Crystal, Symmetry, System, Theory, Longest Tl bond length in the first coordination shell [angstrom], ΔV/V [%]
monoclinic Rb2TlTb3S6, "C2/m, monoclinic", P = 0.5 GPa, PBEsol, 3.218, -1.066